DFT results

Li2EuSiTe4 in I-42m, (110) surface
functional: r2SCAN
surface energy σ: 0.33 J m-2

Hf2TiO6 in P42/mnm
functional: r²SCAN0, of the electrons alone, at long wavelengths
birefringence: 0.119
index of refraction: 2.104

MgCu2SiTeS3 in #8
functional: r2SCAN
aa component of the lattice thermal conductivity tensor at room temperature (BTE with r2SCAN force constants): 4.78 W/m-K
b-axis lattice thermal conductivity at room temperature from the Boltzmann transport equation with r2SCAN: 4.77 W/m-K
lattice contribution to the c-axis thermal conductivity at room temperature from Boltzmann transport theory at the r2SCAN level: 4.44 W/m-K
phonon mean free path at 50% cumulative lattice thermal conductivity at room temperature (BTE, r2SCAN): 111.4 nm
isotopically pure average lattice thermal conductivity at room temperature (r2SCAN, BTE): 4.58 W/m-K
r2SCAN BTE 4ph share of heat-carrying phonon scattering at room temperature: 11.7 %

Ga4SnAs2Se in I-42m
functional: r²SCAN+rVV10
bulk modulus: 62 GPa

Mo2SBr2 in #63
functional: strained cells' stresses (r²SCAN+rVV10)
longitudinal elastic modulus (AMSET input): 54 GPa

(103) SnIn2CdAs4 surface in #121
functional: r²SCAN+rVV10
surface energy σ: 0.74 J m-2

AlB2-type vanadium diboride in #191
functional: r²SCAN, for the best-conducting or the mean polarisation
interband onset energy (interband ε₂ = 1, best-conducting or average polarisation): 0.64 eV

Zn3Ba2Si in #8
functional: r2SCAN
atomic volume: 26.0 A^3/atom